Compound & Case & Theory & Remark & Result \\
\hline
O-deficient site (V_O) with added S close to the a-Al$_{2}$O$_{3}$/a-In$_{3}$GaZn$_{2}$O$_{8}$ interface & 0.4 Å from interface 1 on the amorphous Al$_{2}$O$_{3}$ side & TASK & one site in one model; shallow levels aren't counted; the passivant doesn't stay bonded at the defect; a more oxidized form may be more stable; its depth differs with its charge & stable charge state at the a-In$_{3}$GaZn$_{2}$O$_{8}$ VBM 6 e \\
substitutional zinc (Zn_Hf) near the interface in an amorphous HfO$_{2}$-on-In$_{3}$GaZn$_{2}$O$_{8}$ stack, both layers amorphous & d = 5.4 Å from interface 1 into a-HfO$_{2}$, local coordination 6 × O & HSE & one site in one model; shallow levels aren't counted & stable charge state at the a-In$_{3}$GaZn$_{2}$O$_{8}$ VBM 0.00 e; equilibrium defect charge in the n-type limit, E$_{F}$ = E$_{C}$ of amorphous In$_{3}$GaZn$_{2}$O$_{8}$ -2 e \\